Fm-3m CdO(100) on R-3c Al2O3(0001) was studied in r2SCAN+rVV10 with HSE06 band edges, where its valence offset (film less substrate) equals 1.71 eV and its conduction offset (film less substrate) equals -5.61 eV.
Within r2SCAN+rVV10 with HSE06 band edges, P3<sub>1</sub>21 Te(10-10) grown on R3m ZrCl<sub>2</sub>(0001) is found to have a valence offset (film less substrate) of -0.196 eV and a conduction offset (film less substrate) of -1.15 eV.
P4<sub>2</sub>/nmc Zn<sub>3</sub>P<sub>2</sub>(100) grown on P6<sub>3</sub>/m Si<sub>3</sub>N<sub>4</sub>(10-10) was studied in r2SCAN+rVV10 with HSE06 band edges, where its valence offset (film less substrate) equals 1.43 eV and its conduction offset (film less substrate) equals -3.19 eV.
R-3m CdCl<sub>2</sub>(0001) grown on Fd-3m Si(111) was studied in r2SCAN+rVV10 with HSE06 band edges, where its valence offset (film less substrate) equals -3.67 eV and its conduction offset (film less substrate) equals 0.0746 eV.